Relaxed structures from a DFT study of randomly placed Mg atoms on Al sites in RhAl (Pm-3m); 6.1 per 100 lattice sites, or 12% of the Al sites

They can include metastable forms, forms that only their symmetry keeps from distorting, and reference structures, such as a clean host or a free molecule. Many lattices were held, and may come from another functional. Learned potentials proposed many of the starting structures, and made any amorphous part.

A periodic cell (93 Al, 13 Mg and 106 Rh atoms), relaxed in PBEsol with the lattice free:
212
Lattice="-0.0029 -11.9263 5.9657 2.9797 -5.9621 -11.9308 14.912 2.9856 2.9837" pbc="T T T"
Mg 4.469 -7.454 -10.437
Rh 8.949 -5.957 -8.951
Rh 2.944 -8.967 -8.921
Rh 5.963 -8.93 -8.891
Rh 2.98 -5.961 -8.891
Rh 11.928 -5.957 -8.924
Rh 5.997 -5.931 -8.93
Mg 4.462 -13.415 -7.456
Al 4.464 -10.443 -7.457
Al 7.453 -10.434 -7.473
Al 4.472 -7.452 -7.47
Al 7.454 -7.445 -7.455
Al 10.438 -7.447 -7.453
Al 13.414 -7.447 -7.45
Al 4.468 -4.473 -7.46
Al 10.439 -4.469 -7.454
Al 13.418 -4.465 -7.451
Al 16.416 -4.451 -7.455
Al 7.455 -4.461 -7.438
Rh 5.953 -14.956 -5.957
Rh 2.967 -14.901 -5.958
Rh 5.95 -11.865 -5.956
Rh 8.947 -11.865 -5.962
Rh 2.979 -8.934 -5.964
Rh 5.962 -8.932 -5.951
Rh 8.942 -8.932 -5.964
Rh 11.921 -8.931 -5.967
Rh 14.894 -8.94 -5.963
Rh 2.975 -5.963 -5.954
Rh 5.935 -5.989 -5.987
Rh 8.972 -5.988 -5.989
Rh 11.931 -5.957 -5.955
Rh 14.9 -5.964 -5.959
Rh 2.967 -2.994 -5.958
Rh 5.902 -2.983 -6.012
Rh 9.004 -2.983 -6.013
Rh 11.935 -2.982 -5.964
Rh 2.941 -11.891 -5.94
Rh 11.956 -11.887 -5.945
Rh 14.882 -3.006 -5.935
Al 4.453 -16.41 -4.477
Al 7.449 -16.383 -4.472
Al 10.429 -16.39 -4.467
Al 4.485 -13.415 -4.492
Mg 7.446 -13.416 -4.48
Al 10.412 -13.41 -4.489
Al 13.417 -13.413 -4.473
Al 4.47 -10.433 -4.475
Al 7.451 -10.445 -4.472
Al 10.432 -10.434 -4.459
Al 13.414 -10.428 -4.474
Al 16.41 -10.43 -4.475
Al 4.472 -7.452 -4.475
Al 16.397 -7.452 -4.473
Al 7.452 -7.431 -4.474
Al 10.433 -7.449 -4.472
Al 13.418 -7.446 -4.475
Al 1.491 -4.475 -4.476
Al 4.487 -4.472 -4.472
Mg 7.451 -4.46 -4.474
Al 10.421 -4.464 -4.47
Al 13.418 -4.47 -4.47
Al 16.402 -4.466 -4.472
Al 10.419 -1.484 -4.452
Al 13.426 -1.49 -4.474
Al 16.402 -1.483 -4.487
Rh 2.996 -14.873 -2.954
Rh 5.937 -14.923 -2.964
Rh 8.967 -14.933 -2.964
Rh 11.924 -14.909 -2.963
Rh 14.873 -14.933 -2.997
Rh 11.947 -11.953 -3.004
Rh 2.969 -11.918 -2.988
Rh 5.926 -11.899 -2.957
Rh 8.94 -11.927 -2.982
Rh 14.88 -11.893 -3.009
Rh 2.978 -8.944 -3.003
Rh 5.955 -8.945 -2.991
Rh 8.915 -8.92 -3.015
Rh 11.952 -8.914 -3.013
Rh 14.905 -8.934 -2.985
Rh 2.973 -5.968 -3
Rh 5.933 -5.996 -2.971
Rh 8.977 -5.99 -2.956
Rh 11.935 -5.96 -2.981
Rh 14.911 -5.957 -2.984
Rh 2.965 -2.998 -2.998
Rh 11.969 -3.006 -3.005
Rh 14.921 -2.98 -2.974
Rh 5.898 -2.99 -2.929
Rh 8.98 -3.013 -2.944
Al 4.469 -13.413 -1.496
Al 7.45 -13.415 -1.488
Al 10.433 -13.394 -1.492
Al 13.431 -13.412 -1.489
Mg 16.392 -13.417 -1.486
Al 1.488 -10.439 -1.482
Al 4.468 -10.432 -1.491
Al 7.471 -10.439 -1.493
Mg 10.439 -10.427 -1.492
Al 13.401 -10.434 -1.494
Al 16.4 -10.445 -1.494
Al 1.484 -7.459 -1.498
Al 4.473 -7.451 -1.476
Al 7.46 -7.455 -1.495
Al 10.438 -7.467 -1.492
Al 13.418 -7.45 -1.495
Al 16.399 -7.446 -1.491
Al 1.484 -4.472 -1.496
Al 4.47 -4.482 -1.471
Al 7.458 -4.466 -1.506
Al 10.444 -4.454 -1.484
Al 13.421 -4.466 -1.492
Al 16.403 -4.468 -1.493
Al 1.49 -1.492 -1.481
Al 4.471 -1.494 -1.484
Al 7.473 -1.487 -1.504
Mg 10.445 -1.468 -1.478
Al 13.407 -1.485 -1.49
Rh 2.977 -8.952 -0.066
Rh 2.916 -5.967 -0.063
Rh 6.029 -5.961 -0.054
Rh 2.975 -2.982 -0.056
Rh 2.996 -11.964 -0.027
Rh 11.951 -11.953 0.014
Rh 5.933 -11.904 -0.015
Rh 8.942 -11.922 -0.001
Rh 14.889 -11.893 0.025
Rh 5.991 -8.969 -0.036
Rh 8.928 -8.908 0.011
Rh 11.958 -8.913 0.015
Rh 14.917 -8.935 -0.014
Rh 8.967 -5.959 0
Rh 11.934 -5.961 -0.005
Rh 14.911 -5.96 -0.015
Rh 5.993 -2.95 -0.008
Rh 8.932 -3.008 0.046
Rh 11.961 -3.008 0.031
Rh 14.916 -2.983 -0.004
Rh 3.009 0.014 -0.02
Rh 5.959 -0.009 0.01
Rh 14.922 -0.009 -0.008
Rh 8.893 -0.002 0.07
Rh 11.99 0.003 0.064
Al 1.488 -13.407 1.492
Al 4.483 -13.419 1.494
Mg 7.444 -13.442 1.494
Mg 1.486 -10.44 1.486
Al 4.456 -10.423 1.489
Al 7.451 -10.45 1.49
Al 10.437 -10.435 1.492
Al 13.416 -10.429 1.487
Al 16.401 -10.432 1.491
Al 1.506 -7.471 1.506
Mg 4.473 -7.438 1.488
Al 7.44 -7.45 1.509
Al 10.439 -7.449 1.489
Al 13.426 -7.447 1.49
Al 1.505 -4.459 1.491
Mg 4.471 -4.479 1.486
Al 7.442 -4.469 1.496
Al 10.442 -4.464 1.492
Al 13.419 -4.469 1.492
Al 4.457 -1.504 1.492
Al 7.452 -1.489 1.501
Al 10.438 -1.483 1.483
Al 13.421 -1.494 1.497
Al 10.438 1.49 1.48
Al 13.423 1.497 1.499
Rh 11.99 -11.923 2.937
Rh 14.892 -8.974 2.95
Rh 8.959 -8.928 2.932
Rh 14.88 -5.935 2.946
Rh 2.994 -11.973 2.999
Rh 5.929 -11.916 3.014
Rh 8.914 -11.899 2.966
Rh 14.924 -11.933 2.99
Rh 3.001 -8.979 3.002
Rh 5.971 -8.997 2.974
Rh 11.956 -8.907 2.962
Rh 11.93 -5.951 2.981
Rh 2.941 -5.934 3.001
Rh 6.001 -5.929 3.004
Rh 8.989 -5.924 2.957
Rh 8.956 -2.966 2.997
Rh 11.923 -2.976 2.995
Rh 14.893 -2.982 2.978
Rh 5.995 -2.939 3.013
Rh 11.918 -0.002 3.006
Rh 14.876 -0.03 2.961
Al 1.486 -10.423 4.456
Al 4.472 -10.435 4.475
Al 7.474 -10.42 4.476
Mg 10.439 -10.443 4.481
Al 13.404 -10.432 4.474
Al 4.472 -7.451 4.471
Mg 7.46 -7.454 4.478
Al 10.422 -7.466 4.474
Al 13.431 -7.454 4.471
Al 7.459 -4.478 4.477
Al 10.435 -4.469 4.476
Al 13.417 -4.469 4.473
Al 13.416 -1.483 4.476
Rh 14.866 -2.955 5.933
Rh 5.964 -8.999 5.967
Rh 14.889 -8.979 5.974
Rh 8.953 -8.934 6.029
Rh 11.954 -8.907 5.987
Rh 11.918 -5.952 5.955
Rh 14.846 -5.962 5.955
Al 13.419 -7.447 7.473
Rh 14.908 -8.946 8.901

A periodic cell (93 Al, 13 Mg and 106 Rh atoms), relaxed in PBEsol with the lattice free:
212
Lattice="-2.9814 11.9292 5.9625 2.9819 -5.965 11.9258 14.9167 2.9848 -0.0005" pbc="T T T"
Al 1.492 1.499 1.495
Al 4.476 1.487 1.494
Al 7.477 1.488 1.494
Mg 10.437 1.495 1.488
Al 7.461 4.47 1.491
Al 10.443 4.457 1.492
Al 13.425 4.476 1.489
Rh 2.98 -0.009 2.982
Rh 5.957 0.003 2.977
Rh -0.029 2.957 3.015
Rh 3.011 2.951 3.018
Rh 5.966 2.98 2.99
Rh 8.924 3.01 3.007
Rh 11.962 3.017 2.997
Rh 14.922 2.986 2.97
Rh -0.023 5.976 3.015
Rh 3.013 5.976 3.013
Rh 5.975 5.953 2.986
Rh 8.952 5.964 2.973
Rh 11.928 5.979 2.979
Al 1.488 -1.487 4.47
Al 4.47 -1.483 4.468
Al 1.493 1.497 4.47
Al 4.473 1.493 4.476
Al 7.456 1.496 4.475
Al 10.441 1.496 4.455
Al 13.422 1.481 4.486
Al 1.493 4.473 4.459
Al 4.476 4.474 4.472
Al 7.455 4.476 4.472
Al 10.441 4.48 4.47
Al 13.426 4.475 4.474
Al -1.489 7.456 4.472
Al 1.494 7.453 4.469
Al 4.477 7.454 4.475
Al 7.46 7.456 4.47
Al 10.444 7.458 4.488
Al 13.425 7.461 4.471
Al 7.462 10.438 4.452
Al 10.446 10.436 4.468
Rh 5.936 0.038 5.932
Rh 8.958 0.04 5.939
Rh 11.902 3.013 5.936
Rh 14.942 3.021 5.928
Rh 8.924 5.94 5.927
Rh 11.961 5.952 5.93
Rh 8.921 8.969 5.938
Rh 11.962 8.979 5.932
Rh 5.943 11.895 5.944
Rh 8.982 11.905 5.939
Rh 2.979 0.001 5.954
Rh 11.882 0.007 5.968
Rh 14.97 0.012 5.955
Rh 0.008 2.997 5.973
Rh 2.983 2.988 5.965
Rh 5.963 2.996 5.957
Rh 8.942 2.99 5.962
Rh 0.01 5.964 5.973
Rh 2.983 5.964 5.961
Rh 5.958 5.966 5.953
Rh 0.006 8.94 5.97
Rh 2.98 8.944 5.967
Rh 5.961 8.94 5.967
Rh -2.976 11.908 5.961
Rh 0.004 11.905 5.98
Rh 2.975 11.916 5.98
Rh 11.942 11.933 5.953
Al 7.471 7.461 7.449
Al -1.489 10.44 7.449
Al 1.473 -1.487 7.471
Al 4.487 -1.49 7.455
Mg 7.457 -1.504 7.471
Al 10.428 -1.488 7.457
Al 1.49 1.494 7.452
Al 4.473 1.5 7.452
Al 7.457 1.475 7.457
Al 10.456 1.5 7.456
Mg 13.427 1.494 7.451
Al 1.493 4.48 7.457
Al 4.473 4.48 7.47
Al 7.456 4.479 7.454
Al 10.443 4.494 7.473
Al 13.423 4.466 7.451
Al -1.489 7.458 7.453
Al 1.492 7.46 7.452
Al 4.474 7.46 7.452
Mg 10.442 7.459 7.452
Al 13.414 7.461 7.452
Al 1.493 10.436 7.454
Al 4.473 10.44 7.454
Al 10.442 10.426 7.469
Al 7.459 10.456 7.454
Al 10.428 13.421 7.452
Rh 2.985 -3.012 8.907
Rh 14.91 -0.055 8.949
Rh 2.998 0.017 8.908
Rh 5.913 0.052 8.941
Rh 9.002 0.052 8.948
Rh 0.01 3.003 8.947
Rh 2.957 2.968 8.913
Rh 5.982 2.979 8.91
Rh 8.922 2.971 8.912
Rh 11.928 2.98 8.94
Rh 14.918 3.046 8.943
Rh 0.007 5.972 8.947
Rh 2.957 6 8.906
Rh 5.972 6 8.902
Rh 8.901 5.963 8.936
Rh 11.991 5.968 8.938
Rh 0.007 8.949 8.942
Rh 2.983 8.959 8.928
Rh 5.948 8.954 8.927
Rh 8.895 8.953 8.942
Rh 11.989 8.959 8.941
Rh 8.954 11.941 8.938
Rh 11.964 11.967 8.906
Rh 5.881 -3.009 8.971
Rh 9.044 -3.01 8.976
Rh 11.919 -0.033 8.98
Rh 5.931 11.907 8.963
Al 4.464 -4.48 10.441
Mg 7.459 -1.498 10.423
Al 10.43 -1.491 10.439
Al 13.427 -1.493 10.437
Al 16.407 -1.479 10.431
Al 1.491 1.478 10.434
Al 4.472 1.511 10.438
Al 7.458 1.473 10.429
Al 10.445 1.508 10.438
Al 13.443 1.491 10.415
Mg 16.404 1.49 10.434
Al 1.505 4.475 10.434
Mg 4.471 4.48 10.448
Al 7.46 4.474 10.437
Al 13.41 4.475 10.439
Al 1.482 7.465 10.428
Al 7.465 7.465 10.429
Al 10.444 7.46 10.418
Al 13.429 7.466 10.434
Al 7.475 10.448 10.433
Mg 10.446 10.442 10.436
Al 13.412 10.446 10.434
Al 4.473 -1.492 10.453
Mg 10.441 4.478 10.452
Al 4.474 7.449 10.453
Al 4.474 10.441 10.456
Rh 5.974 -3.051 11.94
Rh 2.976 -3.046 11.927
Rh 11.917 -2.962 11.901
Rh 14.947 -2.963 11.899
Rh 2.983 0.032 11.925
Rh 5.972 0.03 11.932
Rh 11.936 -0.013 11.934
Rh 2.926 2.939 11.925
Rh 6.007 2.939 11.925
Rh 8.908 2.928 11.926
Rh 11.986 2.92 11.927
Rh -0.019 5.97 11.926
Rh 2.892 5.996 11.894
Rh 6.038 5.994 11.893
Rh 8.925 6.018 11.931
Rh 11.992 6.016 11.928
Rh 14.918 5.976 11.925
Rh -0.004 8.954 11.915
Rh 2.928 8.966 11.861
Rh 6.016 8.967 11.864
Rh 8.976 -3.02 11.969
Rh 8.984 0.003 11.962
Rh 14.884 -0.019 11.959
Rh 14.9 3.013 11.956
Rh 8.945 8.937 11.961
Rh 11.957 8.936 11.957
Mg 4.475 -1.499 13.42
Al 7.443 -1.497 13.399
Al 1.492 1.487 13.417
Al 4.476 1.493 13.413
Al 7.457 1.484 13.418
Al 10.444 1.506 13.414
Al 13.43 1.489 13.416
Al 16.425 1.493 13.398
Al 1.507 4.476 13.414
Mg 4.473 4.49 13.402
Al 7.462 4.477 13.41
Mg 10.447 4.469 13.401
Al 13.408 4.476 13.412
Al 10.447 7.442 13.414
Al 1.502 7.458 13.414
Mg 4.475 7.459 13.417
Al 7.45 7.457 13.417
Al 13.429 7.458 13.418
Al 13.422 10.442 13.415
Al 10.442 10.457 13.399
Rh 2.959 2.952 14.937
Rh 5.984 2.954 14.936
Rh 8.933 2.952 14.935
Rh 11.962 2.952 14.93
Rh 14.918 2.983 14.904
Rh -0.016 5.952 14.904
Rh 8.948 5.985 14.933
Rh 11.964 5.985 14.93
Rh 14.918 5.962 14.9
Rh 8.985 8.944 14.909
Rh 11.935 8.937 14.908
Rh 2.925 5.949 14.969
Rh 6.017 5.949 14.969
Al 1.489 4.464 16.399
Al 4.475 4.473 16.38
Al 7.461 4.466 16.396
Al 4.479 7.465 16.378
Al 7.471 7.45 16.408
Al 10.448 7.451 16.413
Al 13.427 7.457 16.397

A periodic cell (93 Al, 13 Mg and 106 Rh atoms), relaxed in PBEsol with the lattice free:
212
Lattice="-0.004 -5.9616 11.9384 -8.9455 8.9426 5.9724 -11.9268 -8.9448 -2.9818" pbc="T T T"
Al -10.418 -7.453 -1.509
Al -13.416 -7.436 -1.477
Rh -11.865 -8.95 -0.048
Rh -11.878 -5.96 0.011
Rh -14.942 -5.925 -0.018
Rh -8.959 -5.947 0.036
Rh -8.979 -3.005 0.031
Rh -5.996 -3.01 0.083
Mg -13.435 -7.47 1.501
Al -10.449 -7.457 1.494
Al -16.396 -4.49 1.5
Al -13.421 -4.492 1.481
Al -10.441 -4.475 1.5
Al -7.458 -4.48 1.501
Al -4.467 -4.476 1.48
Al -13.416 -1.494 1.495
Al -10.436 -1.491 1.498
Al -7.459 -1.492 1.481
Al -4.476 -1.497 1.488
Al -1.488 -1.494 1.504
Al -4.475 1.494 1.506
Rh -2.983 -3.053 2.946
Rh -2.987 -0.007 2.871
Rh -11.858 -8.94 3.048
Rh -8.925 -8.943 2.99
Rh -8.937 -5.967 2.997
Rh -5.96 -5.978 2.993
Rh -11.897 -5.933 3.024
Rh -17.882 -2.991 2.989
Rh -14.907 -2.975 2.997
Rh -11.933 -2.982 2.996
Rh -8.957 -2.987 2.999
Rh -5.998 -3.019 2.988
Rh -17.884 -0.06 2.99
Rh -14.874 -0.033 2.959
Rh -11.924 -0.022 2.986
Rh -8.966 -0.016 2.996
Rh -6.033 -0.006 2.95
Rh -8.921 2.942 3.017
Rh -5.993 3.012 2.964
Rh -14.909 -5.9 3.055
Al -13.414 -10.433 4.475
Al -10.432 -10.433 4.483
Al -7.458 -7.457 4.475
Al -13.415 -7.447 4.478
Al -10.435 -7.449 4.486
Al -16.401 -4.469 4.485
Al -13.417 -4.471 4.484
Al -10.438 -4.473 4.483
Al -7.457 -4.477 4.484
Al -4.473 -4.455 4.496
Al -19.376 -1.497 4.479
Al -16.392 -1.48 4.482
Al -13.419 -1.492 4.477
Al -10.44 -1.497 4.478
Al -7.442 -1.489 4.48
Mg -4.459 -1.476 4.485
Mg -1.501 -1.472 4.477
Mg -16.395 1.486 4.481
Al -13.435 1.503 4.477
Al -10.438 1.485 4.477
Al -7.436 1.484 4.482
Mg -4.463 1.472 4.487
Mg -13.425 4.477 4.481
Al -10.452 4.471 4.458
Al -7.449 4.468 4.483
Rh -11.947 -11.887 5.947
Rh -6.001 -5.999 5.934
Rh -14.911 -8.926 6.015
Rh -11.931 -8.93 5.989
Rh -8.953 -8.935 5.966
Rh -14.91 -5.96 5.997
Rh -11.934 -5.961 5.987
Rh -8.961 -5.962 5.969
Rh -17.878 -2.991 5.972
Rh -14.907 -2.992 5.973
Rh -11.935 -2.988 5.971
Rh -8.97 -2.984 5.972
Rh -6.032 -2.984 5.977
Rh -2.948 -3.011 6.003
Rh -17.894 -0.034 6.007
Rh -14.874 -0.04 5.996
Rh -11.925 -0.016 5.961
Rh -8.967 -0.006 5.968
Rh -6.033 0.005 6.037
Rh -11.894 2.94 5.994
Rh -14.903 2.962 6.029
Rh -8.947 2.975 5.973
Rh -5.994 3.009 6.001
Rh -11.863 5.958 6.013
Rh -8.927 5.95 5.974
Rh -8.967 8.909 5.983
Rh -2.983 0.007 6.107
Al -13.42 -10.428 7.49
Al -10.446 -10.447 7.466
Al -10.441 -7.45 7.469
Al -16.404 -7.446 7.472
Al -13.423 -7.448 7.475
Al -7.463 -7.449 7.475
Al -4.458 -7.437 7.475
Al -16.399 -4.472 7.466
Al -13.421 -4.471 7.467
Al -10.443 -4.469 7.464
Al -7.449 -4.468 7.464
Mg -4.478 -4.468 7.461
Al -1.505 -4.489 7.46
Al -19.398 -1.49 7.467
Al -16.397 -1.492 7.462
Al -13.416 -1.496 7.461
Al -10.441 -1.492 7.46
Al -7.463 -1.491 7.469
Al -4.477 -1.505 7.458
Al -16.398 1.486 7.452
Al -13.415 1.485 7.46
Al -10.437 1.485 7.462
Al -7.462 1.494 7.467
Al -4.477 1.496 7.46
Al -10.433 4.465 7.46
Al -7.454 4.47 7.463
Rh -8.989 -8.955 8.931
Rh -6.009 -8.973 8.856
Rh -14.94 -8.905 8.947
Rh -11.918 -8.904 8.94
Rh -8.995 -5.93 8.932
Rh -6.008 -5.926 8.921
Rh -17.878 -2.981 8.946
Rh -14.909 -2.982 8.949
Rh -11.932 -2.981 8.944
Rh -8.962 -2.972 8.949
Rh -11.929 -0.011 8.931
Rh -8.953 -0.001 8.938
Rh -11.927 2.954 8.945
Rh -8.948 2.968 8.948
Rh -8.91 5.925 8.932
Rh -11.94 -11.925 8.955
Rh -8.95 -11.874 8.961
Rh -17.882 -5.958 8.953
Rh -11.943 -5.951 8.963
Rh -14.911 -5.949 8.964
Rh -2.956 -5.925 8.972
Rh -20.829 -3.005 8.977
Rh -5.996 -2.935 8.989
Rh -2.964 -2.932 8.988
Rh -14.905 -0.008 8.952
Rh -5.966 0.015 8.976
Rh -5.963 2.982 8.964
Al -7.439 -10.432 10.446
Mg -7.452 -7.456 10.45
Mg -4.5 -7.466 10.445
Al -13.423 -4.472 10.447
Al -7.455 -4.486 10.446
Al -4.478 -4.485 10.429
Al -1.476 -4.465 10.444
Al -16.399 -1.487 10.443
Al -13.425 -1.497 10.441
Al -7.455 -1.488 10.448
Al -13.424 1.489 10.444
Al -7.452 1.495 10.445
Al -10.438 4.486 10.449
Al -7.452 4.475 10.446
Mg -13.426 -10.423 10.453
Al -10.456 -10.432 10.451
Al -16.398 -7.451 10.454
Al -13.422 -7.463 10.456
Al -10.427 -7.452 10.453
Al -19.383 -4.471 10.466
Al -16.401 -4.467 10.45
Al -10.441 -4.47 10.451
Al -10.441 -1.489 10.462
Al -4.475 -1.484 10.454
Al -10.439 1.484 10.459
Rh -17.855 -5.983 11.908
Rh -11.94 -5.962 11.94
Rh -14.904 -5.947 11.936
Rh -2.96 -5.935 11.934
Rh -17.864 -2.952 11.905
Rh -14.913 -2.983 11.921
Rh -11.957 -3.015 11.903
Rh -8.922 -3.007 11.909
Rh -5.969 -2.959 11.943
Rh -3.02 -2.995 11.912
Rh -14.928 -0.012 11.913
Rh -11.99 -0.016 11.868
Rh -8.888 -0.003 11.878
Rh -11.931 2.967 11.875
Rh -8.911 3.003 11.902
Rh -14.936 -8.9 11.977
Rh -11.916 -8.909 11.974
Rh -8.988 -5.943 11.968
Rh -5.971 -5.899 11.983
Rh -5.958 0.009 11.951
Al -16.402 -7.448 13.438
Mg -19.375 -4.47 13.434
Al -16.42 -4.472 13.449
Al -13.421 -4.473 13.431
Al -10.44 -4.458 13.432
Al -7.464 -4.467 13.435
Al -16.41 -1.496 13.427
Al -13.401 -1.492 13.443
Mg -10.433 -1.485 13.426
Al -7.472 -1.487 13.435
Al -4.462 -1.483 13.434
Mg -10.435 1.472 13.42
Al -7.47 1.492 13.435
Rh -11.925 -3.053 14.923
Rh -14.912 -2.998 14.862
Rh -11.928 -0.009 14.919
Rh -5.952 0.004 14.927
Rh -8.933 2.986 14.915
Rh -8.879 -0.008 14.979
Al -10.455 1.489 16.395
Al -7.455 1.509 16.415
